{"compound": "KFe2S3", "space_group": "#63", "method": "r²SCAN", "attenuation length at a wavelength of 30.4 nm from time-dependent DFT [nm]": 60.2, "attenuation length at a wavelength of 58.4 nm from time-dependent DFT [nm]": 13.7, "reflectivity at 30.4 nm (TDDFT) [%]": 0.33, "reflectivity at 58.4 nm (TDDFT) [%]": 5.8}
{"compound": "Sc3TiPd4", "space_group": "#123", "method": "r²SCAN", "formation energy per atom [eV atom⁻¹]": -0.79}
{"compound": "ZnGe(PO4)2", "space_group": "C2/m", "method": "r2SCAN+rVV10", "G [GPa]": 72, "Young's modulus [GPa]": 173}
{"compound": "Pb9(ClO4)2F16", "space_group": "R-3", "method": "HSE", "calculated E_g (direct) [eV]": 6.18}
{"compound": "ordered Mg0.25Zn0.75Se", "space_group": "#121", "method": "HSE", "κ_L along the highest-κ_L direction (BTE, HSE06, 300 K) [W/mK]": 12.99}
{"compound": "KAlH2", "space_group": "#63", "method": "perturbation theory (r2SCAN)", "clamped-ion permittivity ε_∞ used for AMSET transport calculations": 5.0}
{"compound": "Y4Ga2O(001) surface", "space_group": "#64", "method": "r²SCAN", "work function Φ [eV]": 2.40}
{"compound": "K2HgSiTe4", "space_group": "#121", "system": "temperature: 300, mass of: Si, mass: 73.0", "method": "Boltzmann equation in the hybrid HSE06, with Si's mass set to 73", "HSE06 Boltzmann-transport mean phonon thermal conductivity at 300 K with mass substitution on one element [W/mK]": 0.55, "lattice thermal conductivity along the most conductive direction at 300 K from the Boltzmann transport equation (HSE06, atomic mass of one element changed) [W/mK]": 0.96, "smallest eigenvalue of κ_lat (HSE06, phonon BTE, T = 300 K, one element's mass altered) [W/mK]": 0.34, "HSE06 BTE anisotropy factor of κ_lat (max/min over directions) at T = 300 K with the mass of one atomic species changed": 2.81, "directionally averaged lattice thermal conductivity of the isotopically pure crystal at 300 K from the Boltzmann transport equation using HSE06, with an altered atomic mass for one element [W/mK]": 0.55, "HSE06-BTE average phonon linewidth normalized by frequency at 300 K with mass substitution on one element [%]": 6.68}